Simulation summary

Within DFT (PBEsol), geikielite (TiMgO3) (-4.5% uniaxial strain along [0001]) is found to have a lowest optical phonon frequency at Γ (imaginary shown as negative) of 236.2 cm^-1, an orientation-averaged phonon thermal conductivity at room temperature of 13.72 W/(m·K), a lattice thermal conductivity perpendicular to the c axis at room temperature of 14.25 W/(m·K), a lattice thermal conductivity κ_L along c at room temperature of 12.67 W/(m·K) and an isotopically pure lattice thermal conductivity κ_pure at room temperature, averaged over x, y and z of 13.87 W/(m·K). Measurements on unstrained TiMgO3 (R-3) find a thermal conductivity of 7.53 W/(m K) (commercial dielectric ceramic grade) and a thermal conductivity of 6.7 W/(m K) (ceramic, 298 K, 1.7% porosity).
CdZn2Mg3Cl6 (C2/m, monoclinic) was studied in HSE03 (remark: doubtful: the cells may differ in a second way, such as a distortion that only some of them made, so their differences needn't come from the stated change), where its computed band gap E_g equals 0.70 eV.